Computed values

According to DD-r2SCAN, a substitutional B impurity at the Ge site in alpha-quartz GeO2 [P3_121, trigonal] (net spin 1 μB at charge 0 and 0 μB at charge -1) (remark: such values missed their lab check) has a reorganization energy in charge state 0, from the optimized geometry of charge state -1 of 1.64 eV and a reorganization energy in charge state -1, from the optimized geometry of charge state 0 of 2.35 eV. At the r2SCAN meta-GGA level, Zn on Cu's site next to a vacancy of Cu in Cu2O [Pn-3m] (in its lowest form at each charge) (remark: not checked against measurements) shows a lowest principal value of the force dipole tensor at defect charge q = 0 (positive when it dilates the crystal) of -18.6 eV, a P_2 (q = 0), elastic dipole tensor eigenvalue with P_1 ≤ P_2 ≤ P_3 (positive for expansion) of -14.6 eV and a largest eigenvalue of the defect force-dipole tensor at charge 0 (positive when the defect expands the lattice) of -14.2 eV. At the r2SCAN+rVV10 level, a C atom (in C5O5W; bonded to O and W; C-O 1.14 Å, C-W 2.05 Å; one of 4 alike) of the adsorbed product of the step W(CO)6 → W(CO)5* + CO on silanol-terminated SiO2 (α-cristobalite, (101) face) with 4.9 single ≡Si–OH sites per nm² (coverage 0.61 per nm²) (remark: the product may have lower forms) shows a z coordinate relative to the highest non-hydrogen atom of the slab without adsorbate of 2.4 Å. At the RPBE//r2SCAN+rVV10 level, the removal of one surface atom as Ag(g) on S-covered Ag(111) at a coverage of 1.2 S atoms/nm², starting from the clean surface (0.86 nm² cell) (remark: not checked against measurements; an upper bound) shows a lowest-energy removal cost among the sites examined, any ligands taken off the surface of 2.20 eV. At the HISS level, N on O's site next to a vacancy of Ga in β-Ga2O3 [C2/m] (on the Ga site with 4 O neighbours at a mean 1.84 Å and the O site with 3 Ga neighbours at a mean 1.87 Å, net spin 1 μB at charge +1 and 2 μB at charge 0, in a metastable form at charge +1) (remark: it has rearranged away from the named sites; the same atoms are lower as another defect; one charge is never the lowest (negative U); from an extrapolated curve; such values missed their lab check) shows a reorganization energy in charge state 0, from the optimized geometry of charge state +1 of 4.97 eV. At the HSE06 on r2SCAN geometries level, an O atom (bonded to 2 Ga and 1 Zn; 2.63 Å from the defect) at an O vacancy holding two H (charge 0; as two H on metals; the missing O was bonded to 2 Ga and 1 Zn; nearest metals Ga at 1.8 Å, Zn at 2.0 Å, Zn at 3.0 Å, Zn at 3.1 Å and Ga at 3.2 Å) in a-Ga-Zn-O (cation ratio Ga:Zn = 1:1) (remark: such values missed their lab check; a learned potential made the glass; includes a lasting rearrangement of the glass) shows a ¹⁷O quadrupole coupling C_Q (eQV_zz/h) of 5.69 MHz. At the B3LYP-D4/C-PCM level, the second transition state in the aqueous cleavage of the Al-N bond of Al(NH2)2(NH3)-NHAl(NH2)2(NH3) (a cluster model of AlN) by HF with H3O⁺ (3 further explicit waters, etchant at 1 mol/L, its parts already together, a path on which the metal first binds the new group; at this point: Al-N breaks) shows an Al–N distance to the leaving group of 3.179 Å and a magnitude of the imaginary wavenumber of 117 1/cm. According to r2SCAN+rVV10, HBr-covered GaAs(110) (6.7 HBr/nm², initially bare) (1.35 nm² cell) (remark: a rebuilt layer, which a real surface needn't reach) has a mean Bader charge on the unmodified surface, lifted Ga bonded to 1 added Br of 0.68 e, a final mean Bader charge on lifted surface Ga with 1 bonds to added Br of 0.98 e, an average length of the intact Ga–As back bonds before surface modification (lifted surface Ga bonded to 1 added Br) of 2.417 Å and a mean intact Ga–As back-bond length after modification for a raised surface Ga atom bound to 1 added Br of 2.447 Å. At the r2SCAN meta-GGA level, a Si dangling bond (backed by three Si) near the interface of Si2N2O on Si(001) (1.0 Å into the Si from interface 2, total charge 0, reaction: Si• + H2O → Si-OH + H) (remark: one path at one site in one model; the bonds that change differ from those named; the released atom ends up bonded, not free; not checked against measurements) shows a transition-state energy relative to the isolated neutral dangling bond and gas-phase H2O of 1.13 eV and a relative energy of the final state (zero: separated neutral dangling bond and H2O gas molecule) of -0.11 eV. At the r2SCAN ΔSCF on r2SCAN+rVV10 geometries level, a C atom (in C9H17N2Zr; bonded to H, 2 C and Zr; one of 5 alike) of the adsorbed product of the step Si-H* + ZrCp(NMe2)3 → Si-Zr(C5H5)(NMe2)2* + HNMe2 on Si0.5Ge0.5(100)-(2×1), with one H on each dimer atom (coverage 0.82 per nm²) (remark: not checked against measurements; one random arrangement of the alloy; the product may have lower forms) shows a C 1s XPS binding-energy shift vs. the C with H, 2 C and Zr neighbors in gas-phase CpZr(NMe2)3 of -0.20 eV, an initial-state part of the C 1s shift (relative to C bonded to H, 2 C and Zr in gaseous ZrCp(NMe2)3) of 1.00 eV and a final-state (screening) part of the C 1s shift (relative to C bonded to H, 2 C and Zr in gaseous ZrCp(NMe2)3) of -1.20 eV. According to B3LYP-D4/C-PCM with 12 explicit outer waters, the aqueous species Hf(C2H5O2)(OH)5²⁻ (octahedral, singlet, ligand bound by 1 alcohol O, protonated at alcohol O; ligand, in any protonation state: ethylene glycol) has a mean Hf–O(alcohol) bond length of 2.050 Å, an average hafnium–hydroxide bond distance of 2.130 Å, a number of hydrogen bonds donated to outer-sphere water molecules of 5 and a total number of HBs accepted from the outer solvating waters of 11. According to r2SCAN+rVV10//rev-vdW-DF2, SiH3SiH2* → SiH3* + SiH2* on the Si-terminated HfSi(210) surface (b < c < a) (remark: the same calculation in rev-vdW-DF2 missed its lab check; an adsorbate has partly split) has an activation energy (E_a) relative to the adsorbed reactant state of 0.88 eV. At the HISS level, a substitutional W impurity at the Al site in AlN (net spin 3 μB at charge 0 and 4 μB at charge -1) (remark: the spin is unsure; such barriers missed their lab check, and real ones can be far lower) shows a classical electron capture barrier at charge 0 from the configuration coordinate diagram of 0.43 eV and a Marcus barrier height for electron trapping at the defect with charge 0 of 0.15 eV. At the HSE06 hybrid DFT level, Ni on Ti's site in anatase TiO2 [I41/amd] (net spin 1 μB at charge -1 and 2 μB at charge -2) shows a ΔQ (-1/-2) of 1.95 amu^½ Å and a largest atomic displacement between the -1 and -2 charge states of 0.24 Å. According to r2SCAN ΔSCF, a Hf atom (bonded to 6 O at 2.03 to 2.37 Å and 1 H at 2.17 Å; bonded to the added H; 3.0 Å into the amorphous HfO2 from the electrode's outer plane) at H on O's site (1.3 Å outside the electrode's outer plane) in a stack of W(110)/a-HfO2/W(110) stack with 6.2 extra O atoms per nm² (remark: atoms' shifts narrowly missed their lab check; one small model of the interface; the stack has a lower, rebuilt form; a final state screened by an electron from the metal, up to 1 eV under the poorly screened one; the oxide's binding energies are probably too high) has a Fermi-referenced Hf 4f binding energy of the solid minus the vacuum-referenced value for HfF4 gas of -8.98 eV. According to HSE06 hybrid DFT, a substitutional Zr impurity at the Y site neighboring a substitutional Ca impurity at the Y site in cubic Y2O3 [Ia-3, cubic] (charge +1, spin 1/2, on the Y site with 6 O at a mean 2.28 Å and the Y site with 6 O at a mean 2.28 Å, about C1 symmetry, nucleus: O with 3 Y at 2.30 to 2.54 Å and 1 Ca at 2.50 Å, with the most spin) has a N_p↑ − N_p↓ in the atom's PAW sphere of 0.633 electrons.